{"formula": "Mn at the Σ9 (114)[1-10] symmetric tilt grain boundary in fcc Rh", "case": "on Rh sites, solute coverage 3.26 atoms/nm²", "xc": "r2SCAN meta-GGA", "minimum Mn–Mn separation [Å]": 2.69, "minimum Mn-Rh internuclear distance [Å]": 2.75, "Bader charge on the manganese solute [e]": 0.83, "expansion normal to the boundary relative to the clean boundary [Å]": 0.04, "m_Mn, magnetic moment of the Mn solute [μB]": 4.07}